Computed values

We ran r2SCAN+rVV10 on MgGaAlTe2Se2 (P1, No. 1) and found that its elastic stiffness C11 is 50.8 GPa, its elastic stiffness C12 is 22.9 GPa, its elastic stiffness C13 is 31.4 GPa, its elastic stiffness C22 is 51.3 GPa, its elastic stiffness C23 is 30.4 GPa and its elastic stiffness C33 is 51.1 GPa.

We ran DFT (r2SCAN) on Gd3ScO (Pm-3m, No. 221) and found that its EFG asymmetry parameter η at the O site is 0.00, its O quadrupolar coupling constant CQ (absolute value) is 0.239 MHz and its O NQR frequency ν_NQR (highest line) is 0.072 MHz.

We ran r2SCAN+rVV10 on C12H12NaO12Tb (C2221, No. 20) (remark: 4f levels left out) and found that its calculated smallest valence-to-conduction band separation at the same k-point is 3.05 eV.

When ScHf4Rh5 (P4/mmm, No. 123) is calculated with DFT (r2SCAN), the unscreened free-electron (Drude) plasma energy is 6.03 eV, the unscreened plasma energy (minimum over polarisation directions) is 5.97 eV, the lowest plasmon energy is 12.25 eV, the −ε1/ε2 at 633 nm is 0.54, the total solar absorptance of an opaque surface is 40 % and the visible light transmittance of a 10 nm film is 53 %.